{"compound": "β-gallium oxide", "space_group": "C2/m, no. 12", "system": "aluminum-lithium pair (Al_Ga–Li_Ga), charge -1, spin 1/2, on the Ga site with 4 O at a mean 1.84 Å and the Ga site with 6 O at a mean 2.00 Å, about C1 symmetry, nucleus: Ga with 6 O at 1.84 to 2.15 Å, 4.28 Å from the atom with the most spin", "method": "HSE06", "remark": "the isotropic part lacks core polarization", "principal ⁶⁹Ga hyperfine value (smallest in size) [MHz]": -2.71, "principal ⁶⁹Ga hyperfine value (middle in size) [MHz]": -3.23, "principal ⁶⁹Ga hyperfine value (largest in size) [MHz]": -3.47}
{"compound": "wurtzite GaN", "space_group": "P63mc", "system": "Mn on Ga's site next to interstitial N, charge +1, spin 2, about Cs symmetry, nucleus: Ga with 4 N at 1.89 to 1.91 Å, 3.54 Å from the atom with the most spin", "method": "HSE06", "remark": "a state with opposed spins is lower; not HSE06's ground state; the isotropic part lacks core polarization", "principal ⁶⁹Ga hyperfine value (smallest in size) [MHz]": -12.9, "principal ⁶⁹Ga hyperfine value (middle in size) [MHz]": -13.1, "principal ⁶⁹Ga hyperfine value (largest in size) [MHz]": -17.3}